[PET-MAD-S 1.6 (machine-learned potential)] K2TlInAu4I8 (P222, orthorhombic) (remark: doubtful: the cell and its end members may not have kept one structure): ΔE_mix vs. I222 KTlAu2I4 and I222 KInAu2I4 = -0.007 meV/atom